DFT results

Q: What does rev-vdW-DF2 give for the reaction Rh(hfac)(CO)2* + H* → Rh(CO)2* + Hhfac* on Rh(100) (Hhfac: hexafluoroacetylacetone (enol), hfac: hexafluoroacetylacetonate)?
A: The Rh-O distance in the transition state (breaking bond) is 2.31 Å, the O-H distance in the transition state (forming bond) is 1.38 Å, the magnitude of the transition state's imaginary frequency (rigid slab) is 1150 cm-1, the net Bader charge on the adsorbate in the transition state is -1.05 e and the zero-point correction to the forward barrier is -0.09 eV.